DFT results

zirconium(IV) pyrophosphate (Pnnm) | r2SCAN | formation energy from the elements -2.84 eV atom⁻¹
Fe3Co2Pt4 (C2/m) | GAM (remark: doubtful: it includes the strain energy of another functional's geometry) | formation energy from the elements -0.16 eV atom⁻¹
TaPtTe5 (Cmcm) | PET-MAD-S 1.6 (machine-learned potential) (remark: doubtful: it includes the strain energy of another functional's geometry) | formation energy from the elements -0.39 eV atom⁻¹
Cs3La3TeS5 (Cm) | r2SCAN | formation energy from the elements -2.10 eV atom⁻¹
V6CrRu5 (Immm) | PET-OMat-S (machine-learned potential) | formation energy from the elements -0.25 eV atom⁻¹
PtSn4 (Ccce) | BLYP (remark: doubtful: it includes the strain energy of another functional's geometry) | formation energy from the elements -0.06 eV atom⁻¹
Ag8Al (I4/mmm) | PBEsol | formation energy from the elements -0.05 eV atom⁻¹
IrNi5Zn4 (P4/mmm) | LDA (remark: doubtful: it includes the strain energy of another functional's geometry) | formation energy from the elements -0.24 eV atom⁻¹
spinel SnGe2N4 | PET-MAD-S 1.6 (machine-learned potential) | formation energy from the elements 0.00 eV atom⁻¹
Ta3WC3 (R3m) | MACE-MPA-0 (machine-learned potential) | formation energy from the elements -0.40 eV atom⁻¹
Zr8Cr3Pt (C222) | optPBE-vdW (remark: doubtful: it includes the strain energy of another functional's geometry) | formation energy from the elements -0.06 eV atom⁻¹
MgTi3O6 (R-3) | r²SCAN+rVV10 | formation energy from the elements -3.19 eV atom⁻¹
SrYSb (I4/mmm) | GAM | formation energy from the elements -0.49 eV atom⁻¹
SrPd2As4 (I4/mmm) | r2SCAN | formation energy from the elements -0.50 eV atom⁻¹
Sc5Cu4Al (P4/mmm) | PET-MAD-S 1.6 (machine-learned potential) | formation energy from the elements -0.34 eV atom⁻¹
TaNb2Mo3 (Pmma) | r2SCAN | formation energy from the elements -0.09 eV atom⁻¹
CoPt3Ni3 (R3m) | GAM (remark: doubtful: it includes the strain energy of another functional's geometry) | formation energy from the elements 0.04 eV atom⁻¹
Fe2PtNi5 (Pbam) | r2SCAN | formation energy from the elements -0.17 eV atom⁻¹
TiTa2NbC4 (P4mm) | BEEF-vdW (remark: doubtful: it includes the strain energy of another functional's geometry) | formation energy from the elements -0.72 eV atom⁻¹
Sn2PtS4Se2 (Cm), 2D form, 1L | r²SCAN+D3(BJ) | formation energy from the elements -0.45 eV atom⁻¹
IrCu (P4/nmm) | PET-OMat-S (machine-learned potential) | formation energy from the elements 0.06 eV atom⁻¹
InBiS (C2/m), sheet, 1 layer | r²SCAN+D3(BJ)+SOC | formation energy from the elements -0.34 eV atom⁻¹
Ir3Rh3Pt2Al8 (Fmm2) | MS-PBEl (remark: doubtful: it includes the strain energy of another functional's geometry) | formation energy from the elements -1.06 eV atom⁻¹
Y4Zn3Sn (R-3m) | HSE06 (remark: doubtful: it includes the strain energy of another functional's geometry) | formation energy from the elements -0.51 eV atom⁻¹
Nb2MoNi (P4/mmm) | MACE-MPA-0 (machine-learned potential) | formation energy from the elements -0.10 eV atom⁻¹
Mg6Tl3InGa6 (C2) | PBEsol | formation energy from the elements -0.05 eV atom⁻¹
SnTi2Se6 (P-31m) | r²SCAN+D3(BJ) | formation energy from the elements -0.95 eV atom⁻¹
In5Ga3Te4Se4 (Cm) | r²SCAN+D3(BJ)-ATM | formation energy from the elements -0.49 eV atom⁻¹
Cd5SSe3Te (R3m) | PBEsol | formation energy from the elements -0.53 eV atom⁻¹
SrPd4In (F-43m) | PBEsol | formation energy from the elements -0.50 eV atom⁻¹
Zr3Pd2In (P4/mmm) | MACE-MPA-0 (machine-learned potential) | formation energy from the elements -0.51 eV atom⁻¹
NbTe5 (Cmcm) | r²SCAN+D3(BJ) | formation energy from the elements -0.25 eV atom⁻¹